Simulation summary

ωB97M-V//r2SCAN+rVV10 predicts that the etch step (*Si)2(*SiH)Si(OH) + HBr(g) → (*Si)2SiBr(OH) + *SiH2 (HBr breaking the Si-Si dimer bond) on one-OH-one-H-per-dimer Si(100)-(2×1) with all OH on the same side of the row (cell area 1.18 nm²) (remark: not checked against measurements; a proton is already shared or passed in the adsorbed state; the surface is metastable, as it has a lower form) has an initial-state adsorption energy E_ads (negative values indicate binding) of -0.39 eV.
RPBE//r2SCAN+rVV10 gives the reaction O-AlMeCl* + O3 → O-AlCl(CH2-OOOH)* (oxidant's insertion; following O-H* + AlMe2Cl → O-AlMeCl* + CH4; the grafted Al is bonded to one O and one OH of the surface) on α-cristobalite SiO2(101) with single silanols (one OH per surface Si) at 4.9 per nm² (surface supercell of 1.63 nm²) (remark: not checked against measurements) a binding energy before reaction (negative if bound) of 0.05 eV, an overall reaction energy, from the separated reactants to the product of -1.38 eV and a reaction energy relative to the separated reactants, product at the best site found of -1.41 eV.
RPBE//r2SCAN+rVV10 gives the etch step (*N)SiF3 + SF4(g) → *N(SF3) + SiF4(g) (SF4 breaking the last Si-N back bond; once the site has reacted with 2 HF; the site also has a dative bond) on β-Si3N4(0001) with 6.0 × 10¹⁴ NH2/cm² and 6.0 × 10¹⁴ NH/cm² (in-plane cell area of 1.50 nm²) (remark: not checked against measurements; the reference surface relaxed to a lower form) a binding energy of the reactant to the surface (negative if bound) of 0.01 eV and an energy of the separated products relative to the separated reactants for the best site found of -0.58 eV.
HSE06-D3(BJ)//r2SCAN+rVV10 predicts that the etch step *HfCl + HCl(g) → *HfCl-Cl + H (on 1 O), where Cl is shared with Hf (HCl splitting its H-Cl bond; once the site has reacted with 1 HCl) on bare m-HfO2(001) surface (cell area 1.06 nm²) (remark: not checked against measurements; the surface is metastable, as it has a lower form) has an initial-state adsorption energy E_ads (negative values indicate binding) of -0.31 eV and a reaction energy ΔEr from the isolated reactants to the product of -1.13 eV.
rev-vdW-DF2//r2SCAN+rVV10 gives the reaction Zr(NEtMe)4 → Zr(NEtMe)3* + NEtMe* (dissociative adsorption) on bare α-Al2O3(0001) (simulation cell of area 1.37 nm²) (remark: not checked against measurements) an initial-state adsorption energy ΔE_ads (negative if energetically favourable) of -5.98 eV, a ΔE from reactants at infinite separation to product of -5.40 eV and a ΔE from the isolated reactants to the product at the lowest-energy site found of -5.90 eV.
RPBE//r2SCAN+rVV10 gives the etch step (*Ge)(*GeH)2GeCl + HCl(g) → (*GeH)2GeCl2 + *GeH (HCl breaking the Ge-Ge back bond) on Ge(110), with one H on each top Ge atom (1.36 nm² cell) (remark: not checked against measurements) a binding energy of the reactant to the surface (negative if bound) of 0.02 eV and an energy of the product state with respect to the non-interacting reactants of 0.17 eV.
RPBE//r2SCAN+rVV10 gives the etch step (*Ge)2SiCl2 + Cl(g) → (*Ge)SiCl3 + *Ge• (Cl• breaking the Si-Ge back bond, from the Si side; once the site has reacted with 1 Cl2) on Si0.5Ge0.5(100)-(2×1) with one Cl per dimer atom (initial first coordination shell of one Si: Cl at 2.03, 2.09 Å and Ge at 2.37, 2.43 Å, in-plane cell area 1.22 nm²) (remark: not checked against measurements; includes the strain of a crowded layer; one random arrangement of the alloy; without the halogen atom's spin-orbit coupling) an initial-state adsorption energy E_ads (negative values indicate binding) of -0.32 eV.